Simulation summary

formula	space group	case	method	remark	result
Sb2GaP2As	P3m1	in the In2GaP2As lattice	DFT (PBEsol)	-	⟨dNN⟩ 2.634 Å; average of the 4 shortest interatomic distances from the Sb site 2.752 Å
Ir2RuWO8	Cmmm	(010) plane strained biaxially by +1%, remaining dimensions unchanged	DFT (PBE)	-	⟨dNN⟩ 1.977 Å; minimum first-shell distance around Ir 2.023 Å; longest Ir–X distance (X = first-shell neighbor) 2.047 Å
Pb2TeS	R-3m	in the In2TeS lattice	r2SCAN meta-GGA	-	⟨dNN⟩ 2.920 Å; average of the 6 shortest interatomic distances from the Pb site 2.974 Å
Al2Ni3Mn	P4/mmm	ε = -2.25% along [100], all other strain components zero	DFT (PBEsol)	-	⟨dNN⟩ 2.458 Å; minimum first-shell distance around Al 2.452 Å; longest Al–X distance (X = first-shell neighbor) 2.469 Å
ZnFeSSe	Cm	in the MnZnSSe lattice	DFT (PBE)	-	⟨dNN⟩ 2.399 Å; average of the 4 shortest interatomic distances from the Fe site 2.421 Å
SbVSe4	-	sheet, on the lattice of SbNbSe4	DFT (PBE)	doubtful	⟨dNN⟩ 2.579 Å; average of the 6 shortest interatomic distances from the V site 2.555 Å
Bi2As2Se3TeS2	-	sheet	DFT (PBE)	-	⟨dNN⟩ 2.683 Å; thickness between the outermost atoms 7.082 Å; cell length a 3.982 Å; length of lattice vector b 6.994 Å; average of the 6 shortest interatomic distances from the As site 2.779 Å
In2PAs	P-4m2	(001) plane strained biaxially by +2.4%, remaining dimensions unchanged	DFT (PBEsol)	-	⟨dNN⟩ 2.619 Å; minimum first-shell distance around As 2.661 Å; longest As–X distance (X = first-shell neighbor) 2.661 Å
InZr2C MAX phase	-	ε = -3% along [0001], all other strain components zero	r2SCAN meta-GGA	-	⟨dNN⟩ 2.497 Å; minimum first-shell distance around In 3.107 Å; longest In–X distance (X = first-shell neighbor) 3.361 Å
Mo3TiN2	Imm2	+2.25% shear deformation between [010] and [100]	DFT (PBEsol)	-	⟨dNN⟩ 2.065 Å; minimum first-shell distance around Mo 2.069 Å; longest Mo–X distance (X = first-shell neighbor) 2.117 Å
NbMoS3Se	P3m1	+1% uniaxial strain along [1-100], other dimensions held	PBE+D3(BJ)	-	⟨dNN⟩ 2.455 Å; minimum first-shell distance around Se 2.535 Å; longest Se–X distance (X = first-shell neighbor) 2.542 Å
Ag6Mo	Fm-3m	in the MoHg6 lattice	DFT (PBEsol)	-	⟨dNN⟩ 2.996 Å; average of the 10 shortest interatomic distances from the Ag site 2.996 Å
Si3As4	P-43m	on the lattice of Ge3As4	DFT (PBE)	-	⟨dNN⟩ 2.477 Å; average of the 4 shortest interatomic distances from the Si site 2.477 Å
Zn2Pb3S3Se2	R3m	in the Pb3Cd2S3Se2 lattice	DFT (PBE)	-	⟨dNN⟩ 2.717 Å; average of the 6 shortest interatomic distances from the Zn site 2.840 Å
BiSbSe2Te	-	isolated sheet, biaxially strained in plane by +1.5%	DFT (PBEsol)	-	⟨dNN⟩ 2.899 Å; thickness between the outermost atoms 7.071 Å; minimum first-shell distance around Sb 2.815 Å; longest Sb–X distance (X = first-shell neighbor) 3.142 Å
Ge3Ga2Te6	R3m	(0001) plane strained biaxially by +3%, remaining dimensions unchanged	rev-vdW-DF2	-	⟨dNN⟩ 2.861 Å; minimum first-shell distance around Te 2.837 Å; longest Te–X distance (X = first-shell neighbor) 3.042 Å